Calculated properties

Pd₆GeBi [R3̄m, #166] (-1.5% biaxial strain parallel to (0001)) was studied in r²SCAN, where its density of states within about 0.2 eV of the Fermi energy equals 0.488 states/eV per atom, its total energy per atom referenced to zero strain equals 4.741 meV per atom and its avg. in-plane stress (+ = tension) equals -3.184 GPa.